## alpha-Al2O3 (R-3c), interstitial Ta, charge +3
DFT-r2SCAN results
Bader charge of Al (one atom 1.3 Å from the defect's centre): 2.48 e
Bader charge of O (mean over 3 atoms 1.7 Å from the defect's centre): -1.64 e
Bader charge of O (mean over 3 atoms 2.5 Å from the defect's centre): -1.43 e
Bader charge of O (mean over 3 atoms 2.9 Å from the defect's centre): -1.69 e
Bader charge of Al (mean over 3 atoms 3.1 Å from the defect's centre): 2.51 e
Bader charge of Al (one atom 3.6 Å from the defect's centre): 2.50 e

## bare AlN(10-10) surface, surface Al atom (bonded to 3 N, and to N of the adsorbate; 0.1 Å below the adsorbate-free surface's top heavy atom) beside intact adsorbed N2, at a coverage of 1.08/nm²
r2SCAN on r2SCAN+rVV10 geometries results
Bader charge of Al (ground state): 2.40 e
Bader charge of Al (with the core hole, counting its charge): 2.68 e

## bare NiAl(110), surface Al atom (bonded to 6 Ni and 2 Al, and to F of the adsorbate; 0.3 Å above the adsorbate-free surface's top heavy atom) beside reacted hexafluorobutadiene (split into 2 × F (on Al) and C4F4 (on Al and Ni)), coverage 1.08 per nm²
r2SCAN on r2SCAN+rVV10 geometries results
remark: other products may be lower
Bader charge of Al (ground state): 1.93 e
Bader charge of Al (with the core hole, counting its charge): 0.74 e

## β-Si3N4(0001) slab terminated by 6.0 NH2 and 6.0 NH per square nanometer of surface, Al atom (bonded to C and 2 Cl, and to N of the surface) of intact adsorbed AlMeCl2, at a coverage of 0.67/nm²
r2SCAN on r2SCAN+rVV10 geometries results
Bader charge of Al (ground state): 2.36 e
Bader charge of Al (with the core hole, counting its charge): 2.52 e
adsorbate's gain of Bader electrons with the core hole (which overstates the charge transfer): 0.19

## clean (111) surface of aluminum, surface Al atom (bonded to 9 Al, and to Mo of the adsorbate; 0.3 Å below the adsorbate-free surface's top heavy atom) beside the adsorbed product of the step MoF6 → MoF5* + F*, at a coverage of 0.91/nm²
r2SCAN on r2SCAN+rVV10 geometries results
remark: the product may have lower forms
Bader charge of Al (ground state): -0.41 e
Bader charge of Al (with the core hole, counting its charge): -1.99 e

## α-cristobalite SiO2(101) with 4.9 Q³ silanols/nm², Al atom (in AlCl2; bonded to 2 Cl, and to 2 O of the surface) of the adsorbed product of the step O-H* + AlCl3 → O-AlCl2* + HCl, at a coverage of 0.61/nm²
r2SCAN on r2SCAN+rVV10 geometries results
remark: the product may have lower forms
Bader charge of Al (ground state): 2.44 e
Bader charge of Al (with the core hole, counting its charge): 2.77 e
adsorbate's gain of Bader electrons with the core hole (which overstates the charge transfer): 0.26

## bare RuAl(110) surface, surface Al atom (bonded to 6 Ru and 3 Al, and to Cl of the adsorbate; level with the adsorbate-free surface's top heavy atom; one of 2 alike) beside reacted GaCl3 (split into ClGa (on Ru) and 2 × Cl (on Al and Ru)), at a coverage of 1.00/nm²
r2SCAN on r2SCAN+rVV10 geometries results
remark: other products may be lower
Bader charge of Al (ground state): 1.89 e
Bader charge of Al (with the core hole, counting its charge): 0.59 e
range of the initial-state Al 2p3/2 shifts over the like atoms (highest less lowest): 0.19 eV

## single Al interstitial in densified amorphous SiO2, charge state 0, averaged over the lowest-energy site in each cell
DFT-r2SCAN results
remark: the glass is a bond-switching model
Bader charge of Al: 2.12 e
net spin moment: 1 μB